DFT results

crystal & space group & system & functional & remark & enthalpy difference with respect to the P4/nmm structure [meV/atom] \\
\hline
S3 W1 & #140 & pressurized to 3 GPa & MACE-MPA-0 (machine-learned potential) & doubtful: it includes the strain energy of another functional's geometry & -195.7 \\